PBE+D3(BJ) run on AlB5N6 in P-62m, at 1.5 GPa finished: a = 4.521 Å, unit-cell parameter c = 6.180 Å, ρ = 2.506 g/cm³, average nearest-neighbor distance = 1.485 Å, minimum distance from B to its nearest neighbors = 1.410 Å, longest B bond length in the first coordination shell = 1.508 Å
r²SCAN run on Ru₂IrNiSi₈ in No. 10, (001)-plane biaxial strain: +1% finished: a = 6.889 Å, lattice parameter b = 3.951 Å, unit-cell parameter c = 6.832 Å, ρ = 6.425 g/cm³, average nearest-neighbor distance = 2.380 Å, minimum distance from Si to its nearest neighbors = 2.333 Å
GGA-PBE run on Co₆CdP₄ in No. 187 finished: a = 6.635 Å, unit-cell parameter c = 3.359 Å
LDA run on Ta₂VC₃ in No. 71 finished: a = 3.058 Å, lattice parameter b = 4.332 Å, unit-cell parameter c = 9.149 Å, ρ = 12.30 g/cm³, average nearest-neighbor distance = 2.139 Å, minimum distance from Ta to its nearest neighbors = 2.151 Å
GGA-PBEsol run on Mg₅Cd₂O₇ in No. 12, (001)-plane biaxial strain: -2% finished: a = 9.633 Å, lattice parameter b = 4.307 Å, unit-cell parameter c = 7.004 Å, ρ = 5.293 g/cm³, average nearest-neighbor distance = 2.074 Å, minimum distance from Mg to its nearest neighbors = 2.020 Å
GGA-PBEsol run on TiBiFe₂O₆ in No. 146 finished: a = 5.270 Å, unit-cell parameter c = 14.06 Å, ρ = 6.845 g/cm³, average nearest-neighbor distance = 1.984 Å
GGA-PBE run on In3SbP2 in I-4m2, -0.5% biaxial strain in the (110) plane finished: a = 4.398 Å, unit-cell parameter c = 18.31 Å, ρ = 4.954 g/cm³, average nearest-neighbor distance = 2.647 Å, minimum distance from P to its nearest neighbors = 2.614 Å, longest P bond length in the first coordination shell = 2.617 Å
r²SCAN run on BeLa₂Sb₂Te in No. 187, under 1.5 GPa pressure finished: a = 4.701 Å, unit-cell parameter c = 11.76 Å, ρ = 4.855 g/cm³, average nearest-neighbor distance = 2.732 Å, minimum distance from Te to its nearest neighbors = 3.439 Å, longest Te bond length in the first coordination shell = 3.439 Å